DFT results

At the r2SCAN+rVV10 level, orthorhombic La₃NTe (Pnma, orthorhombic) shows a cell volume per atom of 27 Å^3/atom.
According to r2SCAN, Be2GeSi7O18 (P1) has a cell volume per atom of 12 Å^3/atom.
According to r2SCAN, monoclinic Ti₃TaNbC₄N (Cm, monoclinic) has a formation energy of -1.1 eV/atom.
At the HSE06 level, Ag4SiO4 (P42/n) shows a calculated VBM–CBM gap of 1.9 eV.
At the r2SCAN level, a (401)-oriented surface of monoclinic Ag₂BiBr₂F₃ (C2/m, monoclinic) shows a surface formation energy of 0.1 J m-2.
At the r2SCAN+rVV10 level, rhombohedral HgIn₁₄Se₁₄ (R3, rhombohedral) shows a cell volume per atom of 30 Å^3/atom.
At the r2SCAN level, cubic Hf₃Pt₃Sb₄ (I4̄3d, cubic) shows a cell volume per atom of 21 Å^3/atom.
At the a learned potential, on a structure that the potential relaxed and DFT didn't level, Li2Al2Ta2O9 (P-3c1) shows an equilibrium volume V0 from ML force field relaxation only (no DFT relaxation) of 10.45 Å^3/atom, a ΔEf with both energy and relaxation from an ML potential instead of DFT of -3.028 eV/atom and an energy relative to competing phases from a machine-learning potential, on a geometry optimized with the potential but not with DFT of 120 meV/atom.
According to r2SCAN, Gd2Hf2O7 (Pmm2) has a density of 8.95 g/cm^3 and a cohesive energy of the solid of 7.49 eV/atom.
At the HSE06 level, monoclinic ordered PbZr₀.₈Ti₀.₂O₃ (Cm, monoclinic) shows a calculated VBM–CBM gap of 4.0 eV.
According to PBEsol, rhombohedral BaAgAl₄Si₂ (R3̄m, rhombohedral) has a bulk modulus K of 68 GPa.
According to r2SCAN, tetragonal MgGa₂SnN₄ (I4̄, tetragonal) has a shear modulus μ of 85 GPa and a Young's modulus (Y) of 218 GPa.